First-principles data

r²SCAN-D4/SMD//B3LYP-D4 run on the aqueous reaction HF + SiH(OH)(SiH3)2 → SiHF(SiH3)2 + H2O, undissociated molecules at 1 mol/L in pure water, no explicit solvent (remark: checked against only a few measurements; the continuum hydrates HF too weakly) finished: change in Gibbs energy on reaction at 25 °C = -32.1 kJ/mol
ωB97M-V/C-PCM//B3LYP-D4 run on conversion of CH3C(O)OOH and GeH(GeH3)3 to CH3COOH and Ge(OH)(GeH3)3 in an aqueous medium, undissociated solutes at 1 mol L⁻¹ in pure water, no explicit solvent molecules (remark: checked against only a few measurements) finished: change in Gibbs energy on reaction at 25 °C = -341.2 kJ/mol
r²SCAN-D4/SMD//B3LYP-D4 run on conversion of HF and SiF(NH2)2(NHSiH3) to SiH3(NH2) and SiF2(NH2)2 in an aqueous medium, undissociated solutes at 1 mol L⁻¹ in pure water, no explicit solvent molecules (remark: checked against only a few measurements; the continuum hydrates HF too weakly) finished: change in Gibbs energy on reaction at 25 °C = -81.5 kJ/mol
ωB97M-V/C-PCM//B3LYP-D4 run on aqueous HF + B(NH2)2(NHB(OH)(NH2)) reaction that gives B(NH2)3 + BF(OH)(NH2), undissociated solutes at 1 mol L⁻¹ in pure water, no explicit solvent molecules (remark: ωB97M-V favors borates' fluorination far too much, to judge by measurements) finished: change in Gibbs energy on reaction at 25 °C = -60.5 kJ/mol